Formula; Symmetry; System; Theory; Remark; Result
Ge adatom on Cu(100); -; -; r2SCAN+rVV10; -; "shortest distance to an Cu atom at the transition state of the lowest-barrier hop 2.27 Å; vertical distance above the clean surface's outermost atom at the saddle of the minimum-barrier hop 1.78 Å; net Bader charge at the saddle point of the lowest-energy hopping path 0.15 e; unsigned Hirshfeld spin moment of the adatom in the transition state for the easiest hop 0.00 μB"
splitting of surface-bound SiH3Cl into adsorbed SiH2Cl and one hydrogen adatom on the silicon-terminated (112) face of tetragonal MoSi2 precovered with 5.6 iodine atoms per square nanometer; -; 1.24 nm² cell; harmonic transition-state theory on optB88-vdW//rev-vdW-DF2; "the same calculation in rev-vdW-DF2 missed its lab check on clean surfaces' barriers; the surface itself rearranges; the layer rearranges into a higher form than its reference, and a lower one may exist; the search may have missed a lower arrangement of the layer"; "log10 k_fwd (s⁻¹) at 200 °C -1.5; log10 k_fwd (s⁻¹) at 300 °C 0.7; log10 k_fwd (s⁻¹) at 400 °C 2.3; common logarithm of the reaction probability per surface collision from the gas phase at 300 °C, layer blocking not included -11.8"
SiHN(CH3)2* → N(CH3)2* + SiH* on Si/Ti-terminated Ti5Si3(0001); -; -; RPBE//rev-vdW-DF2; "not checked against measurements; the program warned about an electronic state"; surface reaction energy ΔE, each adsorbate in its own cell 0.27 eV
hydroxylated anatase TiO2(001), with 4.7 terminal OH per nm²; -; "surface Ti atom (bonded to 6 O; 1.4 Å below the adsorbate-free surface's top heavy atom) beside reacted XeF2 (split into Xe (with no bond to the surface) and 2 × F (on Ti)), coverage 0.78 per nm²"; r2SCAN ΔSCF on r2SCAN+rVV10 geometries; "its lab check passed, but had no case like this; the real surface's full reconstruction is left out; its calibration, in a metal, may not carry over; other products may be lower; less sure for a transition metal in a compound"; Ti 2p3/2 binding energy (referenced to the vacuum level of the adsorbate-free surface, calibrated to one measured line) 463.24 eV
ordered Ga0.5Al0.5Sb; P-4m2, no. 115; substitutional tantalum on the gallium site (Ta(Ga)), an ordered alloy, with the pure elements as reservoirs; HSE06 hybrid DFT; "a hybrid suits this metal reservoir poorly; not checked against measurements"; "formation energy ΔE_f with the Fermi level at the center of the bandgap 2.85 eV; most stable charge state with the Fermi level at midgap 0.00 e; formation energy E_f of the defect with charge +1 for a Fermi level at the top of the valence band 2.65 eV; formation energy E_f of the defect with charge 0 for a Fermi level at the top of the valence band 2.85 eV"
sinoite (Si2N2O); -; aluminum–nitrogen defect pair (Al(Si)–N(O)), in its lowest form at each charge; r2SCAN meta-GGA; "the pair may not be bound; not checked against measurements"; "minimum eigenvalue of the elastic dipole tensor P(q = -2), electron chemical potential at the VBM (positive for a defect that expands the host) 6.3 eV; intermediate principal double-force moment of the defect (elastic dipole, positive = expansive), charge -2, Fermi level at the top of the valence band 10.6 eV; elastic dipole tensor, max. principal value (q = -2, E_F at VBM, > 0 for expansion) 18.1 eV"
the aqueous equilibrium [Cu(C6H4N3)(H2O)] + C6H4N3⁻ ⇌ [Cu(C6H4N3)2]⁻ + H2O; -; ligand, in any protonation state: benzotriazole; LC-ωPBE-D3(BJ)/SMD//B3LYP-D4 with no outer waters; "the same calculation in ωB97M-V/SMD missed its lab check; the method's mean absolute error on like measurements is 10.4 log units"; log10 of the stability constant at 25 °C 10.8
reaction cyclo[C(CH3)(CHC(CH3)(O))OSi]* → SiC(CH3)(CHC(CH3)(O))(O)* on Rh(100); -; -; rev-vdW-DF2; not checked against measurements; surface reaction energy ΔE, each adsorbate in its own cell 1.75 eV